Within HSE06, YPd₂Mg₃ (space group #191) (remark: without LO-TO splitting) is found to have a highest optical phonon frequency at Γ of 416 cm⁻¹.
Within PET-MAD-S 1.6 (machine-learned potential), Mg3Zn4Se7 (space group R3m) (remark: without LO-TO splitting) is found to have a highest optical phonon frequency at Γ of 340 cm⁻¹.